According to r2SCAN+U, Ni3OF5 (P2/m, #10) has a saturation magnetisation μ_0M_s of 0.35 T.
At the DFT (r2SCAN) level, Pd14AuSb (Amm2, #38) shows a saturation magnetisation μ_0M_s of 0.12 T and a P(EF) of -49 %.
At the DFT (r2SCAN) level, ScVCo (Imma, #74) shows a saturation magnetisation μ_0M_s of 0.14 T and a P(EF) of -1 %.
At the DFT (r2SCAN) level, Ti4Mn3Fe (P4/mmm) shows a saturation magnetisation μ_0M_s of 0.30 T and a P(EF) of -70 %.
According to r2SCAN+U, Ti4V(PO4)6 (R-3, #148) has a saturation magnetisation μ_0M_s of 0.079 T.
At the DFT (r2SCAN) level, La3NiSn3 (C2/m, #12) shows a saturation magnetisation μ_0M_s of 0.056 T and a P(EF) of -24 %.
At the r2SCAN+rVV10 level, CsMnP2Se7 (C2) shows a saturation magnetisation μ_0M_s of 0.15 T and a P(EF) of 100 %.
According to DFT (r2SCAN), AlCr2Se4 (Fd-3m, #227) has a saturation magnetisation μ_0M_s of 0.54 T and a P(EF) of 92 %.
According to DFT (r2SCAN), NiPd6Pt2 (C2/m) has a saturation magnetisation μ_0M_s of 0.32 T and a P(EF) of -26 %.
According to DFT (r2SCAN), Ti5Sn (P-62m, #189) has a saturation magnetisation μ_0M_s of 0.047 T and a P(EF) of -17 %.
At the r2SCAN+rVV10 level, Pb2NpCl8 (C2/m, #12) shows a saturation magnetisation μ_0M_s of 0.11 T.
According to DFT (r2SCAN), SrLa2Co (R3m, #160) has a saturation magnetisation μ_0M_s of 0.027 T and a P(EF) of 18 %.